DFT results

Within r²SCAN, an In atom (bonded to 5 O; 3.76 Å from the defect) at an O vacancy with one H 2.1 Å away (charge -1; as H on metal; the missing O was bonded to 2 Ga and 1 Zn; the metals nearest to the vacant site are Ga at 1.6 Å, Zn at 1.9 Å, Ga at 1.9 Å, Ga at 2.7 Å and Zn at 3.4 Å) in amorphous In-Ga-Zn oxide (In:Ga:Zn = 2:1:1) (remark: such values missed their lab check, which had only other elements; a learned potential made the glass; it may ionize in a larger cell; metals trap two of the electrons, and in HSE06 such forms are almost never as stable as charge +1) is found to have a nuclear quadrupole interaction constant C_Q(¹¹⁵In) of 352 MHz and a quadrupole asymmetry parameter η of 0.46.
An In atom (bonded to 5 O; 3.56 Å from the defect) at interstitial H (charge +1; as a hydroxyl; nearest metals In at 2.6 Å, In at 2.6 Å, In at 3.0 Å, In at 3.4 Å and In at 3.4 Å) in In-Ga-O in the amorphous phase (In:Ga at. ratio 1:1) was studied in HSE06 on r²SCAN geometries (remark: such values missed their lab check, which had only other elements; a learned potential made the glass), where its nuclear quadrupole interaction constant C_Q(¹¹⁵In) equals 199 MHz.